DFT results

Ca2Zn6Si3 (P-62m, no. 189) / r²SCAN / computed band gap: 0.00 eV
Co4Rh (I4/m, no. 87) / r²SCAN / shear modulus: 97 GPa / Young's modulus: 253 GPa
TlAsO2 (Cc, no. 9), (110) face / r²SCAN / surface energy: 0.15 J/m²
K3GaS3 (P2_1/c, no. 14), (011) face / r²SCAN / surface energy: 0.32 J/m²
TlAgS (Pnma, no. 62) / r²SCAN / electronic permittivity by r2SCAN: 11.88
Sc2CoGe2 (C2/m) / r²SCAN / density: 5.75 g/cm³ / energy above competing phases: 12 meV/atom / cohesive energy: 4.87 eV/atom / states at Fermi level: 0.57 per eV per atom
Cs2ZnBr4 (Pnma, no. 62), (102) face / r2SCAN+rVV10 / surface energy: 0.21 J/m²
ZrOsP (P-62m, no. 189) / r²SCAN / volume: 15.3 Å³ per atom
Ba2Zr3WF20 (P1, no. 1) / HSE06 / computed least direct gap: 3.53 eV
antifluorite Rb2S / evGW0 / computed band gap: 4.15 eV
Sc7Ga2Te2 (Imm2, no. 44) / r2SCAN+rVV10 / shear modulus: 43 GPa / Young's modulus: 107 GPa
MnI2 (P-3m1) / r2SCAN+rVV10 / formation energy: -0.81 eV per atom [experiment: formation enthalpy -59.3 kcal/mol (298 K)]
Bi2O2Se (I4/mmm, no. 139) / HSE06 / computed least direct gap: 2.12 eV / computed band gap with spin-orbit coupling: 0.82 eV
LaTiSbO6 (P312, no. 149) / HSEsol / volume: 13.3 Å³ per atom
zinc-blende TiC (F-43m) / r²SCAN / net magnetic moment: 0.00 μB per atom
TcFeSi (P3m1, no. 156) / r²SCAN / formation energy: -0.29 eV per atom
TiFeSb (F-43m), (111) surface / r²SCAN / surface energy: 1.65 J/m²
Ba8La15TiO32 (C2/m, no. 12) / HSE06 (remark: the magnetic order is undecided) / largest atomic moment: 0.71 μB / magnetisation: 0.01 T
ScAlO3 perovskite, (121) face / r²SCAN / ionization potential: 6.84 eV
NiPt15Si8 (I-4m2, no. 119) / r²SCAN / net magnetic moment: 0.00 μB per atom
mullite-type Bi2Fe4O9, (110) face, on: cation / r2SCAN+U / adsorption energy of NH3 on a metal or metalloid ion: -1.52 eV
BaAl5 (P6/mmm, no. 191), (11-20) face / PBEsol / work function: 3.79 eV
Lu2Mo3O12 (Pbcn), Co on Lu's site / r2SCAN, against HSE06's band edges / defect's donor level, below the conduction-band bottom: 4.18 eV / defect's acceptor level, above the valence-band top: 2.76 eV / defect's deepest level, from the nearer band edge: 2.73 eV
chalcopyrite CdGeAs2 (I-42d, no. 122), (100) face / r²SCAN / surface energy: 0.67 J/m²